DFT results

* MoRh3Ga2 (space group No. 123): mBEEF density of states N(E) averaged over approximately E_F ± 0.2 eV 0.446 states/eV per atom
* SnCdSeTe (space group No. 6), on the lattice of SnZnSeTe: DFT (r2SCAN) density of states N(E) averaged over approximately E_F ± 0.2 eV 0.059 states/eV per atom
* Mg2ZnSi (space group No. 38): r2SCAN-L density of states N(E) averaged over approximately E_F ± 0.2 eV 0.278 states/eV per atom, mean magnitude of the group velocity on the Fermi surface 8.554 10⁵ m/s
* TaNb3CN (space group No. 44): DFT (r2SCAN) density of states N(E) averaged over approximately E_F ± 0.2 eV 0.743 states/eV per atom, Drude plasma energy ħω_p averaged over directions 3.445 eV, direction-averaged ρλ 12.40 10⁻¹⁶ Ω m²
* BaRh3B2 (space group No. 191), +1% biaxial strain in the (0001) plane: DFT-PBEsol density of states N(E) averaged over approximately E_F ± 0.2 eV 0.292 states/eV per atom, ΔE vs. the undeformed cell 3.309 meV atom⁻¹, half-trace of the in-plane stress tensor (compression negative) 3.861 GPa
* La2YO3 (space group P-3m1), +1.2% biaxial strain in the (0001) plane: GAM density of states N(E) averaged over approximately E_F ± 0.2 eV 0.578 states/eV per atom, ΔE vs. the undeformed cell 1.625 meV atom⁻¹, half-trace of the in-plane stress tensor (compression negative) 2.080 GPa
* YPt5As (space group No. 123): DFT (LDA) density of states N(E) averaged over approximately E_F ± 0.2 eV 0.281 states/eV per atom
* HfOsCoGa (space group F-43m): revTPSS density of states N(E) averaged over approximately E_F ± 0.2 eV 0.241 states/eV per atom, mean magnitude of the group velocity on the Fermi surface 2.357 10⁵ m/s
* CoB (space group No. 194), on the lattice of IrB: hybrid DFT (HSE06) (remark: doubtful) density of states N(E) averaged over approximately E_F ± 0.2 eV 0.163 states/eV per atom, largest single-site spin moment (m_max) 0.000 μB
* Ag2Cu (space group No. 140): AM05 density of states N(E) averaged over approximately E_F ± 0.2 eV 0.314 states/eV per atom
* MgScZr (space group No. 129): DFT-PBEsol density of states N(E) averaged over approximately E_F ± 0.2 eV 0.884 states/eV per atom, G_Hill 33.89 GPa, Young's modulus (Voigt–Reuss–Hill average) 85.51 GPa, elastic stiffness c11 120.2 GPa, elastic stiffness c12 15.91 GPa, elastic stiffness c13 45.07 GPa
* ScTe (space group P-6m2): DFT-PBEsol density of states N(E) averaged over approximately E_F ± 0.2 eV 1.313 states/eV per atom, mean magnitude of the group velocity on the Fermi surface 2.607 10⁵ m/s, Drude plasma energy ħω_p averaged over directions 3.597 eV, bare in-plane plasma frequency ω_p,ab 3.699 eV, free-carrier plasma energy in the c direction 3.384 eV, direction-averaged ρλ 12.04 10⁻¹⁶ Ω m²
* LaCuAl (space group P-62m): vdW-DF-cx density of states N(E) averaged over approximately E_F ± 0.2 eV 0.664 states/eV per atom
* Ta7Cr (space group No. 65): hybrid DFT (HSE06) density of states N(E) averaged over approximately E_F ± 0.2 eV 0.960 states/eV per atom, G_Hill 43.15 GPa, Young's modulus (Voigt–Reuss–Hill average) 120.9 GPa, ν_H 0.401, longitudinal sound velocity v_l (polycrystalline) 4.074 km s⁻¹, transverse wave speed c_T in a polycrystalline solid 1.654 km s⁻¹
* MoW3 (space group No. 71), +2% biaxial strain in the (010) plane: DFT (r2SCAN) density of states N(E) averaged over approximately E_F ± 0.2 eV 0.440 states/eV per atom, mean magnitude of the group velocity on the Fermi surface 7.470 10⁵ m/s, ΔE vs. the undeformed cell 20.32 meV atom⁻¹, half-trace of the in-plane stress tensor (compression negative) 9.842 GPa
* SrRhAl4Si2 (space group No. 123): MS2 density of states N(E) averaged over approximately E_F ± 0.2 eV 0.196 states/eV per atom